At the ωB97M-V//ωB97X-D3(BJ) level, the reactant complex of the gas-phase reaction Ti(N(CH3)2)4 + SiH(NH2)3 → TiH(N(CH3)2)3 + Si(NH2)3(N(CH3)2) (singlet; second reactant: a molecular model of a hydride on nitride; surface modeled: silicon nitride) (remark: not checked against measurements) shows a 298 K enthalpy referenced to the isolated reactants of -10.2 kJ/mol.
At the PBE0-D3(BJ)/SMD//B3LYP-D4 with no outer waters level, the reaction of [Cu(H2O)6]²⁺ with C3H4N2 in water to give [Cu(C3H4N2)(H2O)5]²⁺ and H2O (ligand, in any protonation state: pyrazole) (remark: the same calculation in ωB97M-V/SMD missed its lab check; the method's mean absolute error on like measurements is 8.8 log units) shows a log10 of the stability constant at 25 °C of 4.9.
At the transition-state theory on optB88-vdW//r2SCAN+rVV10 level, the reaction [C4H9O3P]H* + Hf(OtBu)4 → [C4H9O3P]Hf(OtBu)3* + tBuOH (Hf(OtBu)4 = tetrakis(tert-butoxo)hafnium) at a full inhibitor layer of butylphosphonic acid (bound by BuPO3H2 → PC4H10O3* + ½ H2; 5.4 per nm²), less one molecule per cell, on bare Cu(111) surface (1.48 nm² cell, gas at 10 Pa) (remark: not checked against measurements; a chelated product may be lower; a product has no bond to the surface, and might desorb; the reference layer relaxed to a lower form; the separated products may be too high; with estimated vibrations) shows an Arrhenius activation energy for desorption of the gaseous product at 250 °C of 0.65 eV and a log10[k_des(product) (s⁻¹)] at 250 °C of 7.2.
According to PBE0-D3(BJ), gaseous YCp3(PH3) has a μ of 2.55 D, a HOMO eigenvalue of -5.46 eV, a computed frontier orbital energy gap of 4.89 eV, an E_ZPE of 732.0 kJ/mol, a standard molar entropy S°_m(298 K) of 549 J/(mol K) and a harmonic IR peak position of the most intense band of 790 cm^-1.
According to PBEsol, wurtzite-structure AlN with 41.7% of its cation sites occupied by Sc ((0001) film at +1% biaxial strain, one quasi-random Al28Sc20N48 cell) (remark: the same calculation in r2SCAN+rVV10 missed its lab check; functionals disagree widely) has an electromechanical coupling coefficient k_t² of 44.3 %.
According to HSE06, one H substituting for O in amorphous In-Ga-Zn oxide (In:Ga:Zn = 4:2:3) (mean over 3 sites with 1 In + 1 Ga + 2 Zn around the site) (remark: a learned potential made the glass; not checked against measurements; in r2SCAN it would probably ionise first at some sites) has an Ea,min of the single hop from H on metal to hydroxyl, q = +1 of 1.36 eV.
According to ωB97X-D3(BJ), gaseous SiCl(NMe2)3⁺ (doublet, cation of: chlorotris(dimethylamino)silane) has a widest angle at silicon between two Si–N bonds of 112 °.
According to HSE06 on r2SCAN geometries, an O atom (of a hydroxyl; neighbours In at 2.14 Å (which has 5 O), In at 2.22 Å (6 O), In at 2.33 Å (5 O); H at 1.001 Å; 1.0 Å from the defect) at interstitial H (charge +1; as a hydroxyl; nearest metals In at 2.5 Å, In at 2.6 Å, In at 2.7 Å, In at 2.9 Å and In at 3.0 Å) in a-In-Zn-O (cation ratio In:Zn = 5:1) (remark: such values missed their lab check; a learned potential made the glass) has a ¹⁷O quadrupole coupling constant (C_Q) of -4.18 MHz and an EFG asymmetry parameter η of 0.73.
According to ωB97M-V/SMD//B3LYP-D4, the aqueous cleavage of the Si-O bond of SiH(SiH3)2-OH (a cluster model of silicon) by HF with H3O⁺ (3 further explicit waters, etchant at 1 mol/L, its parts already together, associative path) (remark: this method missed its lab check) has an electronic complexation energy (reactant complex minus separated reactants) of -38.8 kJ/mol, an electronic energy ΔE of transition state 1 (3 hydrogen transfers and Si–F bond formation) referenced to the free reactants of -11.1 kJ/mol, an electronic energy of the intermediate adduct with respect to the isolated reactants of -48.2 kJ/mol and a product complex (PC) electronic energy relative to infinitely separated reactants of -61.6 kJ/mol.
Experimentally, AlAs (F-43m) has a = 5.62 Å (zincblende, 298 K). At the r²SCAN level, zinc-blende AlAs in #216 shows an a-axis lattice constant of 5.677 angstrom.
At the ωB97X-D3(BJ) level, gaseous Zr(NH2NH)Cl3 shows a μ of 5.54 D.
According to transition-state theory on rev-vdW-DF2//r2SCAN+rVV10, the reaction Hf(NMe2)4 → Hf(NMe2)3* + NMe2* (opening one of the surface's Si-N bonds; Hf(NMe2)4 = tetrakis(dimethylamido)hafnium) on amorphous Si3N4 surface with 4.3 F atoms and 4.3 NH groups per nm² (1.16 nm² cell, gas at 10 Pa) (remark: this method missed its lab check on sticking probabilities; crowded by its periodic images; its edge-sharing tetrahedra may be unusually reactive; one patch of a glass that a learned potential made; the product can fall back, so it assumes a further step that takes 1 s; the saddle may be that of another motion; the slab has a lower form) has a log10 of the net rate per site in s⁻¹ at 150 °C, ignoring competing reactions of -3.7, a log10 of the net rate per site in s⁻¹ at 250 °C, ignoring competing reactions of -6.3, a log10 of the net rate per site in s⁻¹ at 350 °C, ignoring competing reactions of -8.0 and a log10 of the net rate per site in s⁻¹ at 450 °C, ignoring competing reactions of -9.2.
At the PW6B95-D3(BJ)//ωB97X-D3(BJ) level, an intermediate in the gas-phase ligand-exchange reaction HfI4 + Al(CH3)3 → Hf(CH3)I3 + Al(CH3)2I (singlet, with both the old and the new bonds) (remark: not checked against measurements) shows a 298 K enthalpy referenced to the isolated reactants of -78.0 kJ/mol.
According to HSE06 ΔSCF on r2SCAN+rVV10 geometries, a C atom (in CH3Al; bonded to 3 H and Al) of the adsorbed product of the step O-H* + O-AlMe2* → (O)2AlMe* + CH4 (earlier: AlMe3 monomer binds at O-H and loses Me as CH4) on hydroxyl-terminated α-Al2O3(0001) at a bridging OH coverage of 15.3 nm⁻² (coverage 0.73 per nm²) (remark: not checked against measurements; the product may have lower forms) has a C 1s XPS chemical shift vs. gas-phase Al(CH3)3 (its C bonded to 3 H and Al) of -1.32 eV.
At the r²SCAN level, an In atom (bonded to 6 O; 3.62 Å from the defect) at an O vacancy holding one H (charge +1; as H on metal; the missing O was bonded to 4 In; nearest metals In at 2.1 Å, In at 2.2 Å, In at 2.6 Å, In at 3.0 Å and In at 3.5 Å) in a-In-Zn-O (cation ratio In:Zn = 2:1) (remark: such values missed their lab check, which had only other elements; a learned potential made the glass; the sign means little, as η is near 1) shows a ¹¹⁵In NMR quadrupolar coupling parameter C_Q of -55 MHz and an EFG asymmetry parameter η of 0.93.
According to rev-vdW-DF2, the band of the up-and-down vibration of H bonded to three Ru (one mode per cell) at the reacting site after the step EtSH → SEt* + H* (EtSH dissociates at a bond to H) on bare Ru(0001) (1.0 nm² cell) (remark: such values missed their lab check in r2SCAN+rVV10; the product may have lower forms) has a harmonic vibrational frequency of 1165 cm^-1.
At the ωB97M-V//ωB97X-D3(BJ) level, the gas-phase dissociation VO(OMe)⁺ → V(OMe)⁺ + O (remark: not checked against measurements; unsure, as CCSD(T) disagrees) shows a ΔE of dissociation at 0 K of 4.96 eV.
According to PBE0-D3(BJ)//ωB97X-D3(BJ), the gas-phase dissociation MoCl(NCMe) → MoCl + MeCN (NCMe: acetonitrile) (remark: not checked against measurements; a ground state's spin is unsure) has a 0 K bond dissociation energy of 1.48 eV.
At the HSE06 level, mercury on the gallium site (HgGa) in InGaZnO4 in #10 (Ga and Zn ordered in rows, charge 0, spin 1/2, about Cs symmetry, nucleus: O with 1 Ga at 1.85 Å, 2 Zn at 1.95 to 2.18 Å and 1 Hg at 2.21 Å, 2.88 Å from the atom with the most spin, mean of 2 alike) shows a ¹⁷O HFC principal value Aii (lowest in magnitude) of 0.14 MHz, an oxygen-17 hyperfine interaction tensor eigenvalue with the middle absolute value of 0.30 MHz, a largest-magnitude principal value of the ¹⁷O hyperfine tensor of -52.4 MHz and a core-polarization contribution to the ¹⁷O isotropic hyperfine coupling constant of 14.8 MHz.
According to PBEsol, interstitial H at the Σ7 (321)[-111] symmetric tilt grain boundary in CsCl-type NiAl (1.09 solute atoms per nm²) (remark: not checked against measurements) has a segregation energy from the same sort of site in bulk NiAl (negative if bound) at the most stable site of -0.51 eV.
According to ωB97M-V//r2SCAN+rVV10, the reaction Ru(acac)2(CO)2 → Ru(acac)2(CO)* + CO (Ru(acac)2(CO)2 = bis(acetylacetonato)dicarbonylruthenium) at a full inhibitor layer of bis(dimethylamino)dimethylsilane (bound by SiMe2(NMe2)2 + H* → SiC4H12N* + C2H7N; 2.1 per nm²) on amorphous SiO2 with 4.1 OH per 100 Å² of surface (1.45 nm² cell) (remark: not checked against measurements; one patch of a glass that a learned potential made; the slab has a lower form) has an ETS − E(separated reactants) of 1.08 eV, a barrier height measured from the adsorbed state of 1.95 eV, an increase in TS energy caused by the inhibitor, relative to the uninhibited surface, each at its best site of 0.72 eV, a final-state energy with products adsorbed, relative to reactants at infinite separation of 0.57 eV and a ΔE_rxn (separated reactants → separated products) of 0.56 eV.
According to ωB97M(2)//PBE0-D3(BJ), the gas-phase reaction BiMe2(OSiMe3) → BiMe2 + OSiMe3 (remark: not checked against measurements) has an enthalpy of bond dissociation at 298 K of 330.8 kJ/mol.
At the r2SCAN+rVV10 level, an inhibitor layer of ethanol (bound by EtOH + OH* → C2H5O* + H2O) on amorphous WO3 with 4.1 OH/nm² (model of the native oxide on W) (1.46 nm² cell) (remark: this method missed its lab check on layers' densities and losses; another form might fill its gaps; one patch of a glass that a learned potential made; this layer may not form) shows a saturation packing density, limited by available sites or by a loss of over 0.5 eV in energy gain relative to the first molecule of 3.4 molecules per nm².
At the ωB97M-V//ωB97X-D3(BJ) level, the gas-phase dissociative ionization e⁻ + RuCp2 → RuCp⁺ + Cp + 2 e⁻ (remark: not checked against measurements) shows an Eth (thermochemical, 0 K) of 11.59 eV.
At the scalar-relativistic LDA level, an isolated pair of neutral Cd and Tl atoms (lowest electronic state found, head-on collision, by centre-of-mass energy) (remark: not checked against measurements; lacks spin-orbit coupling, which matters here) shows a r_min(E = 1 eV) of 2.220 angstrom, a r_min(E = 3 eV) of 2.052 angstrom, a r_min(E = 10 eV) of 1.809 angstrom, a r_min(E = 30 eV) of 1.561 angstrom and a r_min(E = 100 eV) of 1.279 angstrom.
According to r2SCAN+rVV10, the reaction [C6H5N]H* + Hf(NMe2)4 → [C6H5N]Hf(NMe2)3* + HNMe2 (Hf(NMe2)4 = tetrakis(dimethylamido)hafnium) at a full inhibitor layer of aniline (bound by aniline + OH* → C6H6N* + H2O; 4.2 per nm²), less one molecule per cell, on amorphous HfO2 with 6.7 OH per 100 Å² of surface (1.19 nm² cell) (remark: one patch of a glass that a learned potential made) has a Bader charge of the reacting H atom at the transition state of 0.49 e and a Bader charge of the reacting Hf atom at the transition state of 2.39 e.
At the r²SCAN level, a Zn atom (neighbours O at 1.94, 1.95 and 2.01 Å; nearest metal Zn at 2.97 Å; 1.95 Å from the defect) at an O vacancy (charge +1; the missing O was bonded to 1 Ga and 2 Zn; nearest metals Ga at 1.8 Å, Zn at 2.0 Å, Zn at 2.7 Å, Zn at 2.8 Å and Zn at 2.8 Å) in a-Ga-Zn-O (cation ratio Ga:Zn = 1:5) (remark: not checked against measurements; a learned potential made the glass; the isotropic part lacks core polarization; this form is never the stable one in HSE06) shows a Fermi contact term a_iso for ⁶⁷Zn of 60.5 MHz, a principal value of A(⁶⁷Zn) with the smallest magnitude of 53.2 MHz, a ⁶⁷Zn hyperfine principal value (intermediate in magnitude) of 56.5 MHz and a principal ⁶⁷Zn hyperfine coupling constant of largest magnitude of 71.8 MHz.
According to r2SCAN+rVV10, a free-standing (01-11) film of 6 cation layers cut from hexagonal (P-3m1) La2O3 (indexed on a 3.9 × 3.9 × 6.1 Å cell, 2×1 cell, with 3 × (O replaced by NH) on each face per 55 Å² cell) (remark: not checked against measurements) has a ⟨d_bond⟩ in cation layer 1 from the surface (both faces averaged) of 2.447 angstrom, a ⟨d_bond⟩ in cation layer 2 from the surface (both faces averaged) of 2.448 angstrom and a ⟨d_bond⟩ in cation layer 3 from the surface (both faces averaged) of 2.448 angstrom.
At the PBEsol level, the band of the N-C stretch of CH3 bonded to N (mixed with the skeletal bend at Hf bonded to three N and O; N-C stretch of CH2 bonded to C and N; the higher in wavenumber of 2 such; 3 modes per cell) at the reacting site after the step O-H* + Hf(NEtMe)4 → O-Hf(NEtMe)3* + HNEtMe on 2×1-reconstructed (100) face of germanium with each row consisting of identically oriented OH–Ge–Ge–H dimers (1.3 nm² cell) (remark: not checked against measurements; the product may have lower forms; rough, from few k-points) shows an infrared band strength per cell, summed over the two in-plane axes of 140 km/mol.
At the CCSD(T)//ωB97X-D3(BJ) level, the gas-phase dissociative ionization e⁻ + TaCl(NMe2) → TaCl + NMe2⁺ + 2 e⁻ (remark: not checked against measurements; a ground state's spin is unsure; the ion is taken intact, though it has a lower isomer) shows an Eth (thermochemical, 0 K) of 13.23 eV.
At the HSE06 on r2SCAN geometries level, an O atom (bonded to 3 Ga; 2.81 Å from the defect) (the higher in coupling of 2 such) at interstitial H (charge +1; as a hydroxyl; nearest metals Ga at 2.5 Å, Ga at 2.5 Å, Ga at 2.7 Å, Ga at 2.8 Å and Ga at 3.1 Å) in a-In-Ga-O (cation ratio In:Ga = 1:5) (remark: such values missed their lab check; a learned potential made the glass) shows a ¹⁷O quadrupole coupling constant (C_Q) of 6.06 MHz.
At the rev-vdW-DF2 level, Al–N(CH3)2 bond scission in Al(N(CH3)2)2Cl* yielding Al(N(CH3)2)Cl* and N(CH3)2* on the Al/Rh-terminated RhAl(110) slab shows an Al-N separation at the saddle point for the dissociating bond of 2.95 angstrom, a TS imaginary mode frequency with a frozen slab (absolute value) of 143 cm^-1, a net atomic Bader charges summed over the adsorbate in the transition state of -0.31 e and a ZPE correction to Ea,fwd of -0.06 eV.